LAK on r2SCAN+rVV10 geometries run on Mo-site-doped 2H-MoTe2 (P63/mmc) with an atomic ratio V/(Mo + V) of 2% (2.6×10²⁰ cm⁻³), non-SOC calculation, bulk layered phase, ordered array of charge-neutral dopants, undoped lattice constants from r2SCAN+rVV10 (remark: not checked against measurements) finished: conduction valley energy at K relative to the CB edge, undoped host = 0.171 eV, variation with doping of Ec,K − E_CBM = -0.003 eV, E_VBM − Ev(K) in the undoped host = 0.025 eV, change upon doping in how far the K valence valley lies below the VBM = -0.005 eV
r2SCAN+rVV10//rev-vdW-DF2 run on SiH2N(CH3)2–H bond-breaking step SiH3N(CH3)2* → SiH2N(CH3)2* + H* on Si-terminated TaSi2(10-12) with 7.9 CH3 nm⁻² preadsorbed, surface cell area 1.53 nm² (remark: the same calculation in rev-vdW-DF2 missed its lab check on clean surfaces' barriers; the surface itself rearranges; an adsorbed state may be short-lived; it may split as it lands; the layer has a lower arrangement that the search missed) finished: barrier height from the adsorbed reactant to the transition state = 0.85 eV
r2SCAN ΔSCF on HSE06+D3(BJ) geometries run on HfO2 (amorphous) on WS2 (monolayer), Hf atom (bonded to 7 O at 2.01 to 2.39 Å; 2.9 Å from the defect's centre; 2.5 Å into the amorphous HfO2 from the interface) at interstitial H (charge +1; 0.5 Å into the amorphous HfO2 from the interface) in a stack (remark: atoms' shifts narrowly missed their lab check; one small model of the interface; the frozen core made Hf's shifts 21% too large in test molecules) finished: Hf 4f binding energy shift with respect to the same atom without the defect = 0.62 eV
r²SCAN run on amorphous oxide with a metal composition of In:Ga:Zn = 2:1:1, O atom (bonded to 1 In, 1 Ga and 2 Zn at 1.83 to 2.26 Å), defect-free, melt-quenched sample 8 (remark: such values missed their lab check; a learned potential made the glass) finished: ¹⁷O C_Q = 3.43 MHz, EFG tensor asymmetry = 0.57
HISS run on diamond cubic elemental silicon, interstitial Si, net magnetization 0 μB (q = +2), 1 μB (q = +1) (remark: one charge is never the lowest (negative U); from an extrapolated curve; such barriers missed their lab check, and real ones can be far lower) finished: electron capture barrier Eb (classical, CCD, initial charge state q = +2) = 0.15 eV, Marcus barrier for electron capture in charge state +2 = 0.03 eV, Marcus barrier height for hole trapping at the defect with charge +1 = 0.16 eV
r2SCAN+rVV10 run on an uncharged 180° domain wall in an SnS-type monolayer of GeSe, at +2% strain along the armchair axis with the other axis held, started on a row with an upper metal, two walls per 6 cells (remark: not checked against measurements; the wall may be at a saddle, and functionals differ widely) finished: domain wall formation energy (< 0 when stripe domains are lower in energy) = 191.81 meV/Å, polar displacement ratio u_max/u0 (peak between walls over uniform layer) = 1.06
DD-RSH-CAM run on zinc-blende gallium monophosphide (F-43m, #216), Rh on the Ga site (remark: a charge may not be stable) finished: highest stable defect charge state = 2 e
DD-PBE0 on HSE06 geometries run on wurtzite aluminium nitride (P6_3mc, #186), complex formed by Hf on the Al site and a missing Al atom, charge +1, spin 3/2, about Cs symmetry, nucleus: Hf with 4 N at 1.96 to 2.07 Å, part of the defect, 4.47 Å from the atom with the most spin (remark: the ground state is unsure; the isotropic part lacks core polarization) finished: A_iso(¹⁷⁷Hf) = -2.56 MHz, axial part (A∥ − A_iso)/2 of the ¹⁷⁷Hf hyperfine tensor = 0.31 MHz